Calculated properties

When thermal atomic layer deposition of W on W(110) using WF6, HI and H2, pulsed in that order (doses: 10 Pa for 2 s then 100 Pa for 10 s then 100 Pa for 10 s, with 5 s purges) is calculated with a mean-field microkinetic model on optB88-vdW//rev-vdW-DF2 (worse than guessing on published processes) (remark: this model missed its lab check; self-limited growth), the net W growth per cycle at 300 °C is 1.4 atoms/nm² and the net W growth per cycle at 400 °C is 2.1 atoms/nm².